Simulation summary

Q: What does DFT (r2SCAN) give for the Shockley partial with its Burgers vector at 90° to the dislocation line in GaP (F-43m) (Burgers vector 1/6⟨112⟩, line along ⟨110⟩, glide plane (111), core structure: glide set, with the single-period reconstruction, dipole array with cores 19 Å apart) (remark: not checked against measurements)?
A: The (ΔV/V_bulk)_min of the atomic Voronoi cells at the Ga core is -5.5 % and the max[(V_Voronoi − V_bulk)/V_bulk] over atoms at the Ga core is 7.8 %.

Q: What does DFT (r2SCAN) give for the vacancy-type Frank partial dislocation in Ge (Fd-3m) (Burgers vector 1/3⟨111⟩, line along ⟨110⟩, fault plane (111), core structure: 5/7 ring, with every atom fourfold, dipole array with cores 17 Å apart) (remark: not checked against measurements)?
A: The lower bound of the signed atomic volume change (Voronoi, vs. bulk) at the core is -9.8 % and the most positive relative deviation of a core atom's Voronoi cell volume from its bulk value is 10.9 %.